DFT results

formula	space group	system	functional	remark	result
nickel tungsten oxide NiWO₄	No. 13	substitutional Al impurity at the W site, dopant: Al, 12.5%	PBEsol	not the ground state	net spin magnetic moment per cell 13 μB; largest atomic spin magnetic moment 1.405 μB
titanium aluminum oxide Ti₂AlO₅	No. 63	(001) face, 4.8 Å slab	r²SCAN+D3(BJ)	-	vacuum work function 3.36 eV
Hf₂CoSn intermetallic	No. 11	(100) face, 5.4 Å slab	PBEsol+DMFT	-	largest lasting magnetic moment of any d shell in the paramagnetic regime 0.076 μB; maximum short-time (τ = 0) d-shell moment 1.423 μB; quasiparticle mass enhancement 1/Z 1.052
Zr₅InPb₃ intermetallic	No. 193	-	r²SCAN	-	electronic density of states near the Fermi level (within about 0.4 eV) 0.640 states/eV per atom